Simulation summary

matlockite-type gadolinium oxide chloride, uniaxial strain ∥ [001]: -3%
functional: HSE
calculated band gap: 6.0 eV

W4Mo5 (space group P-3m1, no. 164)
functional: PET-OMat-S (machine-learned potential)
elastic constant C44: 139.3 GPa
Poisson's ratio (Hill average): 0.292
longitudinal speed of sound in a polycrystal: 5.618 km/s
transverse speed of sound in a polycrystal: 3.047 km/s
elastic Debye temperature: 402.0 K